Computed values

rev-vdW-DF2 run on a bilayer of α-In2Se3 (fourfold side up) on α-In2Se3 (fourfold side down) in AbBcA AbCcA stacking, sites lettered from the bottom, anions in capitals (remark: not checked against measurements; sensitive to the choice of valence shells) finished: energy relative to AbBcA BcAaB stacking = 118.64 meV per unit cell, interlayer separation measured between the facing planes of atoms = 3.776 Å
HSE06-D3(BJ) on r2SCAN+rVV10 geometries run on bilayer of α-In2Se3-type Ga2Se3 (fourfold side up) on α-In2Se3-type Ga2Se3 (fourfold side down) in AbBcA AbCcA stacking, stacking notation starts at the bottom, capitals mark anions (remark: not checked against measurements; sensitive to the layer spacing, which this method didn't relax) finished: energy relative to AbBcA BcAaB stacking = 133.64 meV per unit cell
LDA run on a bilayer of α-In2Se3-type In2S3 (fourfold side up) on α-In2Se3-type In2S3 (fourfold side down) in AbBcA CaBbC stacking, sites lettered from the bottom, anions in capitals (remark: not checked against measurements) finished: energy relative to AbBcA BcAaB stacking = 7.62 meV per unit cell, interlayer separation measured between the facing planes of atoms = 2.834 Å, interlayer shear phonon frequency with the layers treated as rigid = 14.9 cm^-1, ω_LBM (rigid layers) = 27.5 cm^-1
rev-vdW-DF2 run on bilayer of α-In2Se3-type Ga2S3 (fourfold side up) on α-In2Se3-type Ga2S3 (fourfold side down) in AbBcA AbCcA stacking, stacking notation starts at the bottom, capitals mark anions (remark: not checked against measurements; sensitive to the choice of valence shells) finished: energy relative to AbBcA BcAaB stacking = 76.36 meV per unit cell, interlayer separation measured between the facing planes of atoms = 3.724 Å